1. PtPdF5 [C2/c], Ir substituting for Pt, 1 in 4: r2SCAN meta-GGA (remark: doubtful: the cells may be in different spin or electronic states, so their differences needn't come from the stated change) mean density of states in a window of roughly ±0.4 eV centred on EF 0.204 states/eV per atom
2. Mg3AuZn8 [Cm]: r2SCAN+SOC mean density of states in a window of roughly ±0.4 eV centred on EF 0.221 states/eV per atom
3. TbC3O6H3 [R3m], N substituting for O (3-fold site), 16.7% N: r2SCAN meta-GGA mean density of states in a window of roughly ±0.4 eV centred on EF 0.087 states/eV per atom, spin polarisation of the electronic states near the Fermi level -99.99 %, M_tot per cell 7 μB, largest local magnetic moment (spin contribution) 5.916 μB
4. In3AsSb2 [Cm], neutral In-on-As antisite (5-fold site), 24-atom cell: HSE06 hybrid DFT mean density of states in a window of roughly ±0.4 eV centred on EF 0.300 states/eV per atom
5. Sr2PdIn2Sn4 [I4/mmm], Sr-site La, 1 in 8: r2SCAN+SOC mean density of states in a window of roughly ±0.4 eV centred on EF 0.466 states/eV per atom
6. Hf3Zr2C2N3 [C2/m], Ti substituting for Zr, 1 in 6: TM mean density of states in a window of roughly ±0.4 eV centred on EF 0.235 states/eV per atom
7. NbRuAu [Cmcm], neutral Au-on-Nb antisite, 36-atom cell: HSE06 hybrid DFT mean density of states in a window of roughly ±0.4 eV centred on EF 0.331 states/eV per atom
8. Sc4Ga2CN [P-3m1]: HSE06 hybrid DFT mean density of states in a window of roughly ±0.4 eV centred on EF 0.297 states/eV per atom
9. Zr4SiC2 [P21/m], neutral missing Si atom, 28-atom cell: r2SCAN+SOC mean density of states in a window of roughly ±0.4 eV centred on EF 0.525 states/eV per atom
10. WTi2C2Si [P63/mmc], Si-site As, 1 in 8: GGA-PBEsol mean density of states in a window of roughly ±0.4 eV centred on EF 0.472 states/eV per atom
11. Sc4AsSb3 [Cmmm], Sb-site Se (site 2 of 2), 1 in 12: r2SCAN meta-GGA mean density of states in a window of roughly ±0.4 eV centred on EF 0.190 states/eV per atom
12. Mg6GaAl [P4/mmm]: HSE06 hybrid DFT (remark: doubtful) mean density of states in a window of roughly ±0.4 eV centred on EF 0.311 states/eV per atom
13. LuAlLa6O2 [Pmma]: GGA-PBEsol mean density of states in a window of roughly ±0.4 eV centred on EF 0.882 states/eV per atom
14. Cu4CrSe4 [I-42m], Mo substituting for Cr, 1 in 4: GGA-PBEsol mean density of states in a window of roughly ±0.4 eV centred on EF 0.451 states/eV per atom, spin polarisation of the electronic states near the Fermi level 78.07 %, M_tot per cell 8 μB, largest local magnetic moment (spin contribution) 2.622 μB
15. TiTa5Pt2 [P-4m2], neutral H interstitial defect, 32-atom cell: HSE06 hybrid DFT mean density of states in a window of roughly ±0.4 eV centred on EF 0.617 states/eV per atom
16. Mg2La [P63/mmc]: rev-vdW-DF2 mean density of states in a window of roughly ±0.4 eV centred on EF 1.118 states/eV per atom
17. La3Te2S [P-3m1], neutral missing S atom, 24-atom cell: HSE06 hybrid DFT mean density of states in a window of roughly ±0.4 eV centred on EF 0.531 states/eV per atom
18. FeCo2Ge2 [Pmma], Ge-site Sb (9-fold site), 12.5% Sb: r2SCAN+rVV10 mean density of states in a window of roughly ±0.4 eV centred on EF 0.606 states/eV per atom, spin polarisation of the electronic states near the Fermi level -32.27 %, M_tot per cell 14.97 μB, largest local magnetic moment (spin contribution) 2.783 μB
19. Sr2ZnSb2 [Ibam], Sb-site Te, 1 in 12: GGA-PBEsol (remark: doubtful: it relaxed to a cell whose proportions differ from the given one's by over 8%) mean density of states in a window of roughly ±0.4 eV centred on EF 0.178 states/eV per atom
20. Zr3AlC2 MAX phase, C-site S, 1 in 12: TM mean density of states in a window of roughly ±0.4 eV centred on EF 0.311 states/eV per atom
21. RhSn2 [Fm-3m], Sn-site Bi, 1 in 16: AM05 mean density of states in a window of roughly ±0.4 eV centred on EF 0.371 states/eV per atom
22. Ca6MgGa [I4/mmm], neutral Ca interstitial, 32-atom cell: HSE06 hybrid DFT (remark: doubtful: a label or description may not fit the structure that was computed) mean density of states in a window of roughly ±0.4 eV centred on EF 0.696 states/eV per atom
23. VMo [Pmmn], vanadium-site Ta (next to 8 Mo and 6 V), 6.25% Ta: r2SCAN-L mean density of states in a window of roughly ±0.4 eV centred on EF 0.871 states/eV per atom
24. MoVS4, neutral S vacancy (next to 2 Mo and 1 V) in a sheet, 36-atom cell: HSE06 hybrid DFT mean density of states in a window of roughly ±0.4 eV centred on EF 0.268 states/eV per atom
25. Ta2Nb2Ru [I4/mmm]: rev-vdW-DF2 mean density of states in a window of roughly ±0.4 eV centred on EF 0.658 states/eV per atom
26. Hf2Zn3In [Fmmm]: r2SCAN+rVV10+SOC mean density of states in a window of roughly ±0.4 eV centred on EF 0.435 states/eV per atom
27. Y2AuIn8 [P4/mmm]: r2SCAN+D3(BJ)-ATM mean density of states in a window of roughly ±0.4 eV centred on EF 0.382 states/eV per atom
28. V5Pd7 [C2/m], neutral antisite Pd on the vanadium sublattice (next to 8 Pd and 4 V), 36-atom cell: GGA-PBEsol mean density of states in a window of roughly ±0.4 eV centred on EF 0.971 states/eV per atom, spin polarisation of the electronic states near the Fermi level 0.68 %, M_tot per cell 0.931 μB, largest local magnetic moment (spin contribution) 0.310 μB
29. Sc5GeSe5 [P-1], neutral Ge-on-Sc antisite (site 3 of 3), 33-atom cell: GGA-PBEsol (remark: doubtful: it relaxed to a cell whose proportions differ from the given one's by over 8%) mean density of states in a window of roughly ±0.4 eV centred on EF 0.200 states/eV per atom
30. SrPtNiGa2 [P4/nmm], neutral antisite Ni on the Ga sublattice (4-fold site), 30-atom cell: r2SCAN+rVV10 mean density of states in a window of roughly ±0.4 eV centred on EF 0.522 states/eV per atom
31. CoPdNi [P3m1], Ni-site Au (site 3 of 4), 25% Au: r2SCAN meta-GGA mean density of states in a window of roughly ±0.4 eV centred on EF 0.955 states/eV per atom, spin polarisation of the electronic states near the Fermi level -62.42 %, M_tot per cell 10.95 μB, largest local magnetic moment (spin contribution) 2.072 μB
32. GeSi9C2 [Pmm2], neutral missing Si atom (site 9 of 9), 48-atom cell: OFR2 mean density of states in a window of roughly ±0.4 eV centred on EF 0.097 states/eV per atom